Computed values

C1 Sb1 Ti2 (P6_3/mmc) by LDA → N(E) within ~0.2 eV of EF 0.675 states/eV per atom
Ag3 In3 Ti2 Zn3 Zr1 (Cmm2) by r²SCAN → formation energy -0.2 eV per atom
Te1 Ti3 (Pm-3n) by r²SCAN → Poisson's ratio (Hill) 0.421
In2Al2NP3 (Pmm2), -3% uniaxial strain along [010] by r2SCAN+SOC → calculated direct band gap 0.469 eV
Ca1 Cs1 P1 (P4/nmm), -1% equibiaxial strain in (001) by PBEsol (remark: without LO-TO splitting) → highest phonon wavenumber at q = 0 (without LO–TO splitting) 249 cm⁻¹
cubic magnesium dioxide, under biaxial strain of -4.5% in the (001) plane, other dimensions fixed by optB88-vdW → strain energy per atom 47.78 meV/atom, average in-plane normal stress (+ tensile, − compressive) -19.09 GPa
Au1 Ca1 Sr2 (P4mm) by r2SCAN+rVV10 → calculated bandgap 0.0 eV
Cd1 Mg2 Se4 Zn1 (P-42m) by SevenNet-0 (machine-learned potential) → softest optical mode frequency at q = 0 (negative if unstable) 57.10 cm⁻¹